T-phase (P42/nmc) ZrO2 (100) film with 8 layers of metal ions and vacuum on both sides, indexed on a 3.6 × 3.6 × 5.2 Å cell, at +3% biaxial strain, bare by HSE06 on r²SCAN+rVV10 geometries (remark: not checked against measurements; the film left that phase as it relaxed, and what it became depends on the search; the k-mesh can miss a band edge) → ionisation energy (mean of both faces) 6.88 eV, electron affinity (mean of both faces) 1.60 eV, calculated band gap (counting any surface states) 5.28 eV
freestanding (-111)-oriented monoclinic HfO2 (P21/c) thin film with a thickness of 5 cation layers, with 1 HF taken up on each face per 44 Å² cell by r²SCAN+rVV10 (remark: not checked against measurements; sensitive to the arrangement of H; the k-mesh can miss a band edge) → ionisation energy (face with the higher vacuum level) 7.56 eV, ionisation energy (face with the lower vacuum level) 6.84 eV, electron affinity (face with the higher vacuum level) 2.94 eV, electron affinity (face with the lower vacuum level) 2.21 eV, calculated band gap (counting any surface states) 4.63 eV